First-principles data

At the DFT-r2SCAN level, SrPtSi2As (space group I4mm) shows a total magnetic moment per atom of 0.00 μB per atom. At the r2SCAN+rVV10 level, NaAgTe (space group F-43m) shows a total magnetic moment per atom of 0.00 μB per atom. At the DFT-r2SCAN level, Co<sub>3</sub>P (space group I-4) shows a total magnetic moment per atom of 0.94 μB per atom. According to r2SCAN+U, Mn<sub>2</sub>HF<sub>3</sub> (space group Cc) has a total magnetic moment per atom of 0.00 μB per atom.